According to vdW-DF2, YLaLiC3O9F (No. 156) (remark: doubtful: the cell and its end members may not have kept one structure) has a ΔH_mix relative to LiLa2C3O9F (P-6m2) and LiY2C3O9F (P-6m2) of 3.885 meV atom⁻¹.